DFT-PBE gives B2 cobalt aluminide (at 10 GPa) (remark: doubtful) a ⟨vF⟩ of 3.108 10⁵ m/s. DFT (r2SCAN) predicts that NiSe (P42/mmc) has a ⟨vF⟩ of 1.589 10⁵ m/s. WC predicts that InSb (indium antimonide) (Pmmn, no. 59) (-3% strain applied along the [010] axis) (remark: doubtful) has a ⟨vF⟩ of 10.72 10⁵ m/s. DFT (LDA) predicts that 2H-gold (+1.6% biaxial strain parallel to (11-20), zero out-of-plane strain) has a ⟨vF⟩ of 12.44 10⁵ m/s. DFT-PBE gives LaIn3 (Pm-3m, no. 221) (remark: doubtful) a ⟨vF⟩ of 5.917 10⁵ m/s. DFT-PBE predicts that PdCd3 (Pm-3m, no. 221) (cell parameters taken from PdAu3) has a ⟨vF⟩ of 11.98 10⁵ m/s, a modulus of rigidity (Hill average) of 39.36 GPa, a Young's modulus E in the Hill approximation of 108.5 GPa, a C11 of 172.2 GPa, a C12 of 135.9 GPa and a C44 of 65.63 GPa. DFT-PBEsol predicts that HfN (hafnium nitride) (P63/mmc, no. 194) (biaxial ε∥ = -1%, (0001) plane) (remark: doubtful) has a ⟨vF⟩ of 5.097 10⁵ m/s. DFT-PBEsol predicts that SnZnPF (P4/mmm, no. 123) (remark: doubtful) has a ⟨vF⟩ of 8.730 10⁵ m/s. DFT (r2SCAN) predicts that NbMo2 (P-3m1, no. 164) (biaxial ε∥ = +2.4%, (0001) plane) (remark: doubtful) has a ⟨vF⟩ of 7.502 10⁵ m/s and a ΔE vs. the undeformed cell of 17.46 meV per atom. DFT (LDA) predicts that hexagonal close-packed lanthanum (biaxial ε∥ = +3%, (0001) plane) has a ⟨vF⟩ of 3.690 10⁵ m/s and an average in-plane normal stress (+ tensile, − compressive) of 1.129 GPa. DFT-PBEsol gives ordered Ta0.5Nb0.5P (P-6m2, no. 187) (remark: doubtful) a ⟨vF⟩ of 3.197 10⁵ m/s. DFT-PBE gives L10 NiCu (P4/mmm, no. 123) a ⟨vF⟩ of 2.691 10⁵ m/s. SCAN gives SiAl2 (P-3m1, no. 164) (cell parameters taken from GaAl2) (remark: doubtful) a ⟨vF⟩ of 13.11 10⁵ m/s. PBE+rVV10L gives hcp aluminum (remark: doubtful) a ⟨vF⟩ of 14.82 10⁵ m/s. DFT-PBEsol gives ZnAg3 (Cmmm, no. 65) a ⟨vF⟩ of 10.39 10⁵ m/s.